Calculated properties

Formula & Symmetry & Case & Functional & Remark & Conduction band minimum below the vacuum level [eV] \\
\hline
SrV2O6 & C2/m & (110) surface, 6.7 Å film & r2SCAN & doubtful: the cells may differ in a second way, such as a distortion that only some of them made, so their differences needn't come from the stated change & 4.04 \\
YScO$_{4}$ (yttrium scandium oxide) & Cm & (010) slab, 8.9 Å thick layer & vdW-DF3-opt1 & - & 1.84 \\
Ga2Te5 & Cmc21 & sheet, 2 layers & HSE06+D3 & doubtful & 3.86 \\
NaAg4Cl5 & I4/mmm & (100) surface, 5.8 Å film & r2SCAN & doubtful: the cells may differ in a second way, such as a distortion that only some of them made, so their differences needn't come from the stated change & 3.94 \\
MgPSe$_{3}$ & - & sheet & HSE06 & - & 3.52 \\
KBiTe2 & R-3m & (11-20) surface, 9.0 Å film & PBEsol & - & 3.26 \\
ordered MoSe$_{1.75}$S$_{0.25}$ & R3m & sheet, number of layers: 1 & r2SCAN+D3(BJ) & doubtful & 3.94 \\
ordered In$_{0.5}$Ga$_{0.5}$S & P6$_{3}$mc & sheet, 2 layers thick & rev-vdW-DF2 & doubtful & 5.19 \\
BaSr$_{2}$Fe$_{2}$O$_{6}$ (barium strontium iron oxide) & I4/mmm & (101) slab, 3.8 Å thick layer & PBEsol & not the ground state & 3.23 \\
KLi$_{2}$Sb (potassium lithium antimonide) & - & (010) film, about 14 Å thick, orientation given in the ordered crystal's axes, with silver in place of the outermost lithium & HISS+SOC & - & 2.22 \\
Sn$_{2}$Ge$_{2}$S$_{3}$Se$_{5}$ & Pm & sheet, 3 layers thick & rVV10 & doubtful & 6.05 \\
InAl2AsSb2 & Imm2 & (100) surface, 10.8 Å film & HSE06 & - & 4.06 \\
NaZnAsO$_{4}$ & I$\bar{4}$ & (100) slab, 7.7 Å thick layer & LDA & - & 4.44 \\
MgGaNO & Pca2$_{1}$ & (100) slab, 11.2 Å thick layer & PBEsol & - & 3.44 \\
AlTe & C2/m & sheet, 2 layers & vdW-DF-cx & - & 3.12 \\
MgPbS$_{2}$ (magnesium lead sulfide) & C2/m & (100) slab, 14.0 Å thick layer & r2SCAN & - & 2.96 \\
ordered Mg$_{0.5}$Cd$_{0.5}$S & Pmc2$_{1}$ & (010) slab, 21.1 Å thick layer & LDA & - & 4.54 \\
UO$_{2}$F$_{2}$ & - & sheet & r2SCAN & - & 6.41 \\
Pb$_{3}$SnS$_{4}$ (lead tin sulfide) & P2$_{1}$/m & (010) slab, 10.3 Å thick layer & r2SCAN & - & 3.57 \\
FrZnAs (francium zinc arsenide) & P$\bar{6}$m2 & (11$\bar{2}$0) slab, 10.6 Å thick layer & PBEsol & - & 2.57 \\
Ge$_{3}$N$_{4}$ & - & (0001) film, approximately 8 Å thick, with P on the outermost N sites & PBEsol & - & 4.79 \\
SnGeSi4 & I-4m2 & (100) surface, 8.0 Å film, hydrogen-capped & r2SCAN & - & 3.48 \\
Rb2TeBr6 & I4/m & (101) surface, 18.6 Å film & PBEsol & - & 4.05 \\
ScO$_{2}$ (scandium oxide) & C2/m & (010) slab, 10.1 Å thick layer & r2SCAN & - & 1.55 \\
Sc2Se3 & R-3m & sheet, 3 layers & r2SCAN+D3(BJ) & - & 4.95 \\
Lu$_{2}$ZrO$_{5}$ (lutetium zirconium oxide) & Cmcm & (010) slab, 10.9 Å thick layer & r2SCAN & - & 3.09 \\
BaMgS$_{2}$ (barium magnesium sulfide) & Pnma & (001) slab, 6.9 Å thick layer & HISS & - & 3.22 \\
Cs$_{2}$SCl$_{4}$Br$_{2}$ & I4/mmm & (100) slab, 11.1 Å thick layer & r2SCAN+D3(BJ)+SOC & - & 4.49 \\
ScVO3 & Pnma & (001) surface, 5.0 Å film & r2SCAN & - & 3.57 \\
KHBr$_{2}$ & I4/mcm & (100) slab, 10.9 Å thick layer & r2SCAN & - & 1.71 \\
GeSi$_{2}$ & I4$_{1}$/amd & (110) slab, H-passivated thin film, t = 8.3 Å & PBEsol & - & 3.61 \\
AsSBr & P21/m & sheet, 1 layer & HISS & - & 4.56 \\